Computed values

Formula	Symmetry	Case	Functional	Result
Sr2Se3	I41md	at 3 GPa	DFT (r2SCAN)	lowest optical phonon at the zone centre (negative if imaginary) 26.54 cm⁻¹
CuNb3O8	C2/c	-	DFT (PBEsol)	lowest optical phonon at the zone centre (negative if imaginary) 70.26 cm⁻¹
MgHg<sub>2</sub>S<sub>3</sub>	Immm	at the lattice parameters of MgCd<sub>2</sub>S<sub>3</sub>	DFT (PBEsol)	lowest optical phonon at the zone centre (negative if imaginary) 49.38 cm⁻¹
AlGa<sub>3</sub>Te<sub>6</sub>	P1	-	PET-OMAD-S (machine-learned potential)	lowest optical phonon at the zone centre (negative if imaginary) 36.70 cm⁻¹
ZrTiPt<sub>2</sub>Si<sub>2</sub>	P-4m2	-1.6% (100) biaxial strain	r2SCAN+D3(BJ)	lowest optical phonon at the zone centre (negative if imaginary) 106.3 cm⁻¹; mean electronic relative permittivity 15.58; long-wavelength refractive index (mean over directions) 3.947
Au<sub>6</sub>LiAg	Cmmm	uniaxial strain ε = -1.5% along [010]	DFT (PBEsol)	lowest optical phonon at the zone centre (negative if imaginary) 54.08 cm⁻¹
BaAuZn2	R-3m	-	DFT (PBEsol)	lowest optical phonon at the zone centre (negative if imaginary) 33.12 cm⁻¹; resistivity from phonons at 300 K (in the basal plane) 48.31 μΩ cm; resistivity from phonons at 300 K (along c) 157.6 μΩ cm; electron-phonon coupling constant λ 1.249; electrons' mean free path at 300 K 2.138 nm
BaPdIn	P-6m2	-	DFT (r2SCAN)	lowest optical phonon at the zone centre (negative if imaginary) 58.29 cm⁻¹
Hg<sub>3</sub>NBr<sub>3</sub>	Pm	-	DFT (PBEsol)	lowest optical phonon at the zone centre (negative if imaginary) 13.31 cm⁻¹
AgSbF<sub>4</sub>	P4/mmm	-	DFT (PBEsol)	lowest optical phonon at the zone centre (negative if imaginary) -148.7 cm⁻¹; mean electronic relative permittivity 3.681; long-wavelength refractive index (mean over directions) 1.919; birefringence (extraordinary less ordinary index) -0.067
RbMgAs	P4/nmm	-	DFT (PBEsol)	lowest optical phonon at the zone centre (negative if imaginary) 70.60 cm⁻¹
2H-WTe<sub>2</sub>	-	-	rVV10	lowest optical phonon at the zone centre (negative if imaginary) 20.94 cm⁻¹; mean lattice thermal conductivity at 300 K 14.52 W/(m K); lattice thermal conductivity across the c axis at 300 K 20.54 W/(m K); mean lattice thermal conductivity at 300 K with a single isotope of each element 14.93 W/(m K)
PdNiO<sub>2</sub>	R-3m	-0.5% (0001) biaxial strain	DFT (PBEsol)	lowest optical phonon at the zone centre (negative if imaginary) 148.5 cm⁻¹
AgSbS<sub>2</sub>	Pnma	-	DFT (r2SCAN)	lowest optical phonon at the zone centre (negative if imaginary) 15.10 cm⁻¹; mean electronic relative permittivity 9.315; long-wavelength refractive index (mean over directions) 3.052
Sr<sub>2</sub>NiCuP<sub>2</sub>	P-6m2	-	DFT (PBEsol)	lowest optical phonon at the zone centre (negative if imaginary) 95.93 cm⁻¹; resistivity from phonons at 300 K (in the basal plane) 13.46 μΩ cm; electron-phonon coupling constant λ 0.208; electrons' mean free path at 300 K 11.08 nm
K<sub>2</sub>InI<sub>5</sub>	C2	-	DFT (r2SCAN)	lowest optical phonon at the zone centre (negative if imaginary) 18.81 cm⁻¹